{"compound": "SnP2O7", "space_group": "No. 14", "system": "at 300 K", "method": "DFT (r2SCAN)", "lattice thermal conductivity (a) [W/(m K)]": 2.5, "lattice thermal conductivity (b) [W/(m K)]": 2.6, "lattice thermal conductivity (c) [W/(m K)]": 2.3}
{"compound": "Ba2ZnSbAs", "space_group": "No. 11", "method": "r²SCAN and r²SCAN+rVV10", "electronic permittivity": 9.73, "ionic permittivity": 9.03, "refractive index": 3.12, "birefringence": 0.734, "reflectance below the gap": 0.265, "electronic polarisability [Å³ per formula unit]": 30.7}